[PBEsol] B₄CoFe₄Ni₃ in Amm2, No. 38: N(E) within ~0.4 eV of EF = 0.776 states/eV per atom, spin polarisation of the electronic states near the Fermi level = -21.13 %, largest local spin magnetic moment μ_spin = 1.786 μB
[N12] Mo₃Nb₂Ta in P4/mmm, No. 123: N(E) within ~0.4 eV of EF = 0.755 states/eV per atom
[r²SCAN] Ga₂HfMg₂Rh₂Zr in Fmm2, No. 42: N(E) within ~0.4 eV of EF = 0.445 states/eV per atom
[LDA] Si₃Sn₄ in R3m, No. 160: N(E) within ~0.4 eV of EF = 0.111 states/eV per atom
[PBEsol] PbSi5 in Fmm2: N(E) within ~0.4 eV of EF = 0.138 states/eV per atom
[r²SCAN] Ag₂F₄Li in Fd-3m, No. 227: N(E) within ~0.4 eV of EF = 1.415 states/eV per atom
[r²SCAN] Co7AuIn4 in P-6m2: N(E) within ~0.4 eV of EF = 0.831 states/eV per atom, spin polarisation of the electronic states near the Fermi level = -67.79 %, largest local spin magnetic moment μ_spin = 1.926 μB
[rVV10] Nb₂SSeTe₂ in P3m1, No. 156: N(E) within ~0.4 eV of EF = 0.789 states/eV per atom
[optB86b-vdW] HfPdAgAl in P-42m: N(E) within ~0.4 eV of EF = 0.408 states/eV per atom
[r²SCAN] CdMg₃O₆Pb in R3m, No. 160, cell parameters taken from Mg₃CdSnO₆: N(E) within ~0.4 eV of EF = 0.392 states/eV per atom
[PBEsol] AuCu₅ in Pmmn, No. 59: N(E) within ~0.4 eV of EF = 0.301 states/eV per atom
[r2SCAN+D3(BJ)] C₂₄H₁₂Cl₄N₄O₂S₈ in P-1, No. 2, under 1.5 GPa pressure: N(E) within ~0.4 eV of EF = 0.072 states/eV per atom
[r²SCAN] TiWMn4 in P-3m1: N(E) within ~0.4 eV of EF = 1.264 states/eV per atom, GH = 85.58 GPa, Hill-averaged Young's modulus = 232.9 GPa, elastic stiffness constant C11 = 397.1 GPa, elastic stiffness constant C12 = 245.3 GPa, elastic stiffness constant C13 = 195.7 GPa
[PBEsol] PdRhSc₂ in P4/mmm, No. 123: N(E) within ~0.4 eV of EF = 0.508 states/eV per atom
[vdW-DF-C09] ZrSeTe in P3m1: N(E) within ~0.4 eV of EF = 0.237 states/eV per atom
[PBEsol+D3] bismuth oxytelluride in I4/mmm, No. 139: N(E) within ~0.4 eV of EF = 0.075 states/eV per atom
[r²SCAN] Bi₄Zr₅ in P6₃/mcm, No. 193: N(E) within ~0.4 eV of EF = 0.629 states/eV per atom
[PBEsol] AgCu₃Pt₄Sb₈ in P-3m1, No. 164, cell parameters taken from Pt₄Cu₃AgBi₈: N(E) within ~0.4 eV of EF = 0.415 states/eV per atom
[HSE06] IrMn in P4/mmm, No. 123: N(E) within ~0.4 eV of EF = 0.791 states/eV per atom, largest local spin magnetic moment μ_spin = 3.878 μB
[PBEsol] IrMg₂Pt₉ in P4/mmm, No. 123: N(E) within ~0.4 eV of EF = 0.950 states/eV per atom, spin polarisation of the electronic states near the Fermi level = -0.20 %, GH = 95.89 GPa, Hill-averaged Young's modulus = 253.7 GPa, elastic stiffness constant C11 = 331.5 GPa, elastic stiffness constant C12 = 194.8 GPa
[HSE06] Co₅MoRuW in C2, No. 5, uniaxial strain ∥ [010]: -1.6%: N(E) within ~0.4 eV of EF = 0.469 states/eV per atom, strain energy per atom = 4.222 meV atom⁻¹, uniaxial tensile stress (negative in compression) = -7.343 GPa
[revTPSS] Ag₃Br₈Cu in R-3m, No. 166, under 1 GPa pressure: N(E) within ~0.4 eV of EF = 0.826 states/eV per atom
[BLYP] HfTiAu2Cu2In2 in I-4: N(E) within ~0.4 eV of EF = 0.747 states/eV per atom
[r²SCAN] IrTe₃Y₄ in Cmmm, No. 65, chemically ordered, Cmmm: N(E) within ~0.4 eV of EF = 0.617 states/eV per atom